DFT results

[r²SCAN+rVV10] Si27C18O45H54 model of organosilicate glass (SiCOH) with a methyl-to-silicon ratio of 2:3, reaction Si-O + HF → Si-F + H-O of one molecule with one Si-O bond, state: TS, site: one bond picked for low E_TS, r = 1.63 Å, attacked Si coordination: 3 O + 1 C, leaving O coordination: 2 Si at 134° to the bond (remark: the glass is a bond-switching model; the highest of 2 saddles): imaginary vibrational frequency with the remaining glass atoms frozen = 327 cm-1, distance between the attacked Si and the leaving O = 1.78 angstrom, interatomic distance from the attacked Si center to the F of the reacting molecule = 1.99 angstrom, internuclear distance r from the transferred H to the F of the attacking molecule = 1.32 angstrom, distance between the leaving O and the transferred H = 1.08 angstrom
[r²SCAN+rVV10] vitreous Ta2O5, reaction Ta-O + HF → Ta-F + H-O of one molecule with one Ta-O bond, TS, one representative scissile bond (originally 2.07 Å), attacked Ta centre bound to 6 O, leaving-group O bound to 3 Ta at 106° and 106° to the scissile bond (remark: a learned potential made the glass; other bonds change too; the attacked bond doesn't fully break; a higher saddle may lie on the way): imaginary vibrational frequency with the remaining glass atoms frozen = 235 cm-1, distance between the attacked Ta and the leaving O = 2.09 angstrom, interatomic distance from the attacked Ta center to the F of the reacting molecule = 2.09 angstrom, internuclear distance r from the transferred H to the F of the attacking molecule = 2.59 angstrom, distance between the leaving O and the transferred H = 1.17 angstrom
[r²SCAN+rVV10] fluorosilicate glass (SiOF) with 7% F (modelled as Si36F8O68), reaction Si-F + H2O → Si-OH + HF of one molecule with one Si-F bond, at one 1.58 Å bond picked for a low product, with the attacked Si bonded to 1 F and 3 O, and the leaving F to 1 Si, at the transition state (remark: the glass is a bond-switching model): imaginary vibrational frequency with the remaining glass atoms frozen = 531 cm-1, distance between the attacked Si and the leaving F = 2.01 angstrom, interatomic distance from the attacked Si center to the O of the reacting molecule = 1.76 angstrom, internuclear distance r from the transferred H to the O of the attacking molecule = 1.15 angstrom, distance between the leaving F and the transferred H = 1.22 angstrom
[r²SCAN+rVV10] hydrogenated amorphous silicon (a-Si:H) containing 10% hydrogen (H12Si108 supercell), reaction Si-H + H2O → Si-OH + H2 of one molecule with one Si-H bond, at one 1.49 Å bond picked as typical, with the attacked Si bonded to H at 1.49, H at 1.49, Si at 2.34 and Si at 2.36 Å, and the leaving H to 1 Si, at the transition state (remark: a learned potential made the glass): imaginary vibrational frequency with the remaining glass atoms frozen = 1234 cm-1, distance between the attacked Si and the leaving H = 1.73 angstrom, interatomic distance from the attacked Si center to the O of the reacting molecule = 1.83 angstrom, internuclear distance r from the transferred H to the O of the attacking molecule = 1.15 angstrom, H···H separation (leaving atom to transferred atom) = 1.14 angstrom
[r²SCAN+rVV10] vitreous SrTiO3, reaction Sr-O + H2O → Sr-OH + H-O of one molecule with one Sr-O bond, at one 2.41 Å bond picked for a low product, with the attacked Sr bonded to 7 O, and the leaving O to 1 Ti and 3 Sr at angles of 98°, 112° and 116° to the bond, at the transition state (remark: a learned potential made the glass; other bonds change too; the attacked bond doesn't fully break): imaginary vibrational frequency with the remaining glass atoms frozen = 251 cm-1, distance between the attacked Sr and the leaving O = 2.55 angstrom, interatomic distance from the attacked Sr center to the O of the reacting molecule = 2.43 angstrom, internuclear distance r from the transferred H to the O of the attacking molecule = 1.13 angstrom, distance between the leaving O and the transferred H = 1.34 angstrom
[r²SCAN+rVV10] vitreous GeS2, reaction Ge-S + H2O → Ge-OH + H-S of one molecule with one Ge-S bond, at the saddle point for breaking a typical 2.26 Å bond between the Ge under attack (4 S neighbors) and the leaving S (2 Ge neighbors, bond angle 82°) (remark: a learned potential made the glass): imaginary vibrational frequency with the remaining glass atoms frozen = 124 cm-1, distance between the attacked Ge and the leaving S = 2.93 angstrom, interatomic distance from the attacked Ge center to the O of the reacting molecule = 1.97 angstrom, internuclear distance r from the transferred H to the O of the attacking molecule = 1.00 angstrom, distance between the leaving S and the transferred H = 2.06 angstrom
[r²SCAN+rVV10] amorphous AlN, reaction Al-N + NH3 → Al-NH2 + H-N of one molecule with one Al-N bond, at one 2.06 Å bond picked for a low transition state, with the attacked Al bonded to 5 N, and the leaving N to 4 Al at angles of 99°, 116° and 137° to the bond, at the transition state (remark: a learned potential made the glass; other bonds change too): imaginary vibrational frequency with the remaining glass atoms frozen = 545 cm-1, distance between the attacked Al and the leaving N = 2.24 angstrom, interatomic distance from the attacked Al center to the N of the reacting molecule = 2.63 angstrom, internuclear distance r from the transferred H to the N of the attacking molecule = 1.21 angstrom, distance between the leaving N and the transferred H = 1.35 angstrom
[r²SCAN+rVV10] a-SiC:H with 42 at.% H (modeled as Si40C44H60), reaction Si-H + H2 → Si-H + H2 of one molecule with one Si-H bond, at one 1.48 Å bond picked as typical, with the attacked Si bonded to H at 1.48, C at 1.85, C at 1.87 and C at 1.89 Å, and the leaving H to 1 Si, at the transition state (remark: the glass is a bond-switching model; other bonds change too): imaginary vibrational frequency with the remaining glass atoms frozen = 1240 cm-1, distance between the attacked Si and the leaving H = 1.75 angstrom, Si···H separation of the attacked centre and the guest molecule's attacking atom = 1.64 angstrom, d(H_attacking–H_transferred) = 1.14 angstrom, H···H separation (leaving atom to transferred atom) = 0.97 angstrom
[r²SCAN+rVV10] amorphous SiOₓ with x = 1.75 (modelled as Si40O70), reaction Si-O + HF → Si-F + H-O of one molecule with one Si-O bond, at one 1.63 Å bond picked as typical, with the attacked Si bonded to 3 O and 1 Si, and the leaving O to 2 Si at an angle of 147° to the bond, at the transition state (remark: the glass is a bond-switching model; the attacked bond doesn't fully break): imaginary vibrational frequency with the remaining glass atoms frozen = 204 cm-1, distance between the attacked Si and the leaving O = 1.86 angstrom, interatomic distance from the attacked Si center to the F of the reacting molecule = 1.97 angstrom, internuclear distance r from the transferred H to the F of the attacking molecule = 1.43 angstrom, distance between the leaving O and the transferred H = 1.05 angstrom
[r²SCAN+rVV10] non-crystalline SiCN hydrogenated to 39 at.% H (cell formula Si36N22C28H54), reaction Si-CH3 + H2S → Si-SH + CH4 of one molecule with one Si-CH3 bond, at the transition state for a single 1.87 Å bond selected for its low TS energy, attacked Si coordinated by 1 N and 3 C, leaving C by 3 H and 1 Si at 111°, 111° and 112° to that bond (remark: the glass is a bond-switching model; the highest of 2 saddles; a higher saddle may lie on the way): imaginary vibrational frequency with the remaining glass atoms frozen = 302 cm-1, distance between the attacked Si and the leaving C = 2.22 angstrom, interatomic distance from the attacked Si center to the S of the reacting molecule = 3.72 angstrom, internuclear distance r from the transferred H to the S of the attacking molecule = 1.97 angstrom, distance between the leaving C and the transferred H = 1.22 angstrom
[r²SCAN+rVV10] borophosphosilicate glass (Si28B6P4O75, B:P:Si = 3:2:14), reaction Si-O + H2 → Si-H + H-O of one molecule with one Si-O bond, in the transition-state structure for one 1.6 Å bond of the attacked SiO4 unit, selected for a low-energy TS, the leaving O bridging 2 Si at an angle of 149° (remark: the glass is a bond-switching model; other bonds change too; a higher saddle may lie on the way): imaginary vibrational frequency with the remaining glass atoms frozen = 400 cm-1, distance between the attacked Si and the leaving O = 1.75 angstrom, Si···H separation of the attacked centre and the guest molecule's attacking atom = 1.51 angstrom, d(H_attacking–H_transferred) = 1.44 angstrom, distance between the leaving O and the transferred H = 1.98 angstrom
[r²SCAN+rVV10] amorphous GeO2, reaction Ge-O + H2 → Ge-H + H-O of one molecule with one Ge-O bond, at one 1.77 Å bond picked for a low transition state and for a low product, with the attacked Ge bonded to 4 O, and the leaving O to 2 Ge at an angle of 114° to the bond, at the transition state (remark: a learned potential made the glass; reducing the cations instead may be far more favourable): imaginary vibrational frequency with the remaining glass atoms frozen = 1322 cm-1, distance between the attacked Ge and the leaving O = 1.98 angstrom, Ge···H separation of the attacked centre and the guest molecule's attacking atom = 1.78 angstrom, d(H_attacking–H_transferred) = 0.98 angstrom, distance between the leaving O and the transferred H = 1.30 angstrom
[r²SCAN+rVV10] a-SiN:H with 20 at.% H (Si44N62H26 model), reaction Si-H + NH3 → Si-NH2 + H2 of one molecule with one Si-H bond, at one 1.48 Å bond picked for a low transition state, with the attacked Si bonded to H at 1.48, N at 1.78, N at 1.81 and N at 1.82 Å, and the leaving H to 1 Si, at the transition state (remark: the glass is a bond-switching model): imaginary vibrational frequency with the remaining glass atoms frozen = 367 cm-1, distance between the attacked Si and the leaving H = 2.38 angstrom, interatomic distance from the attacked Si center to the N of the reacting molecule = 1.86 angstrom, internuclear distance r from the transferred H to the N of the attacking molecule = 1.06 angstrom, H···H separation (leaving atom to transferred atom) = 1.68 angstrom
[r²SCAN+rVV10] vitreous Hf2Si2O5N2, reaction Si-N + H2O → Si-OH + H-N of one molecule with one Si-N bond, at one 1.69 Å bond picked as typical, with the attacked Si bonded to 3 O and 1 N, and the leaving N to 2 Si and 1 Hf at angles of 121° and 139° to the bond, at the transition state (remark: a learned potential made the glass; the attacked bond doesn't fully break): imaginary vibrational frequency with the remaining glass atoms frozen = 1361 cm-1, distance between the attacked Si and the leaving N = 1.79 angstrom, interatomic distance from the attacked Si center to the O of the reacting molecule = 1.89 angstrom, internuclear distance r from the transferred H to the O of the attacking molecule = 1.35 angstrom, distance between the leaving N and the transferred H = 1.28 angstrom
[r²SCAN+rVV10] a-SiO2 (1 OH per 6 Si, Si36O75H6 supercell), reaction Si-OH + NH3 → Si-NH2 + H2O of one molecule with one Si-OH bond, at one 1.61 Å bond picked for a low transition state, with the attacked Si bonded to 4 O, and the leaving O to 1 H and 1 Si at an angle of 131° to the bond, at the transition state (remark: the glass is a bond-switching model; other bonds change too; the highest of 2 saddles): imaginary vibrational frequency with the remaining glass atoms frozen = 97 cm-1, distance between the attacked Si and the leaving O = 2.86 angstrom, interatomic distance from the attacked Si center to the N of the reacting molecule = 1.78 angstrom, internuclear distance r from the transferred H to the N of the attacking molecule = 1.26 angstrom, distance between the leaving O and the transferred H = 1.21 angstrom
[r²SCAN+rVV10] Si52N56H16 model of Si-rich a-SiN:H with 13% hydrogen content, reaction Si-N + H2O → Si-OH + H-N of one molecule with one Si-N bond, at one 1.75 Å bond picked as typical, with the attacked Si bonded to 1 H and 3 N, and the leaving N to 3 Si at angles of 108° and 125° to the bond, at the transition state (remark: the glass is a bond-switching model; the attacked bond doesn't fully break): imaginary vibrational frequency with the remaining glass atoms frozen = 724 cm-1, distance between the attacked Si and the leaving N = 1.88 angstrom, interatomic distance from the attacked Si center to the O of the reacting molecule = 1.96 angstrom, internuclear distance r from the transferred H to the O of the attacking molecule = 1.36 angstrom, distance between the leaving N and the transferred H = 1.18 angstrom